First-principles data

(100) HfF4 surface, reaction Hf* + 4 F* + Zn(C2H5)2(g) → Hf vacancy + HfF3(C2H5)(g) + ZnF(C2H5)(g) at a top Hf atom (originally bonded to 6 F), periodic surface cell, 1.52 nm² in area
functional: ωB97M-V//r²SCAN+rVV10
remark: r2SCAN+rVV10 missed its lab check on which materials etch
overall energy of reaction per atom etched: 4.72 eV

GaF3(01-12) with one added GaF3 unit, reaction Ga* + 3 F* + 2 Hacac(g) → GaF(acac)2(g) + 2 HF(g) at the added Ga atom (originally bonded to 6 F), 2.01 nm² cell
functional: RPBE//r²SCAN+rVV10
remark: r2SCAN+rVV10 missed its lab check on which materials etch
overall energy of reaction per atom etched: 0.50 eV

(110) ZnF2 surface, reaction Zn* + 2 F* + SiH4(g) → Zn vacancy + ZnHF(g) + SiH3F(g) at a top Zn atom (originally bonded to 5 F), periodic surface cell, 1.65 nm² in area
functional: rev-vdW-DF2//r²SCAN+rVV10
remark: r2SCAN+rVV10 missed its lab check on which materials etch
overall energy of reaction per atom etched: 2.21 eV

MgCl2 bulk phase [R-3m], etch reaction MgCl2(s) + 2 PMe3(g) → MgCl2(PMe3)2(g)
functional: HSE06-D3(BJ)//r²SCAN+rVV10
remark: only r2SCAN+rVV10 has a lab check's verdict
overall energy of reaction per atom etched: 0.53 eV